Computed values

NbGaPb₂O₆ (space group R3) / r2SCAN meta-GGA / density: 8.81 g/cm³ / energy above competing phases: 40 meV/atom / cohesive energy: 5.22 eV/atom
B33 AlZr, slab: large / r2SCAN meta-GGA (remark: −2.26 eV and −2.54 eV on other faces) / adsorption energy of F by r2SCAN: -2.93 eV
CdBeSi₂As₄ (space group I4̄), B dopant on a Si site / a hydrogen-like model (on r2SCAN's band mass) (remark: a hydrogen-like estimate) / defect's deepest level, from the nearer band edge: 0.03 eV / defect's acceptor level, above the valence-band top: 0.03 eV
Zn₄Mg₁₅O₁₉ (space group R3̄) / G0W0@r2SCAN / calculated excess of the least direct gap over the band gap by G0W0, before the exciton: 0.19 eV
Sc₂SiO₅ (space group Pnnm) / r2SCAN meta-GGA / electron self-trapping energy: 0.64 eV / depth of the self-trapped electron's level: 1.85 eV / depth of the level of an electron self-trapped on Sc: 1.85 eV
Cu₁₂Bi₁₁GdCaSr₁₁S₃₆ (space group Pm), (011) facet / r2SCAN meta-GGA / surface energy: 0.42 J/m2
AuCu₁₁Sr₃RbO₁₆ (space group Cm) / HSE06 hybrid DFT / volume: 14.4 Å³/atom
Ti₄GaC₃Bi (space group R3m), (0001) facet / r2SCAN meta-GGA / surface energy: 0.24 J/m2
ZnNi₂Ge₃ (space group R3̄m), (0001) facet / RPBE (remark: on (0001), next to Ge and Ni) / energy of H2's fragments side by side in RPBE: 0.83 eV
2H-MoS2 (space group P63/mmc) / DD-r2SCANH with spin-orbit coupling / excess of the least direct gap over the band gap by DD-r2SCANH: 0.63 eV
Zr₂HfLi₆N₆ (space group P3̄1m) / r2SCAN meta-GGA / formation energy: -1.33 eV/atom
ReCaKO₅ (space group P4/nmm) / r2SCAN meta-GGA / shear modulus: 15 GPa / Young's modulus: 40 GPa